{"formula": "RhCu2Zn5", "sg": "P4/mmm, No. 123", "xc": "r2SCAN+rVV10", "bulk modulus [GPa]": 147}
{"formula": "HfGeTe4", "sg": "Cmc21, No. 36", "case": "scheme: MBD-FI, parts: layers", "xc": "HSE06+TS", "exfoliation energy in HSE06+TS [meV/Å²]": 25.4}
{"formula": "Cs2Pd2Cd", "sg": "R-3m, No. 166", "xc": "r2SCAN+rVV10", "volume [Å³ per atom]": 40.9}
{"formula": "BiPdS", "sg": "P213", "xc": "r2SCAN+rVV10", "remark": "another defect is cheaper", "energy of the cheapest swap of two unlike atoms [eV]": 3.32}
{"formula": "orthorhombic Gd2TiO5", "case": "interstitial Li (Li_i)", "xc": "r²SCAN", "remark": "may include the filling of a band", "binding energy of one added Li atom [eV]": -0.19, "voltage for one added Li atom [V]": -0.19}
{"formula": "Hg4SiS6", "sg": "Cc, No. 9", "xc": "HSE06", "calculated band gap [eV]": 1.28}
{"formula": "LaNi4Sb3O12", "sg": "P1, No. 1", "xc": "r²SCAN", "density [g/cm³]": 6.68, "energy above competing phases [meV/atom]": 95, "cohesive energy [eV/atom]": 4.82}
{"formula": "Ag2CdGeSe4", "sg": "I-4, No. 82", "case": "(110) slab", "xc": "r2SCAN+rVV10", "remark": "perhaps lowered by a distortion", "surface energy [J/m²]": 0.52}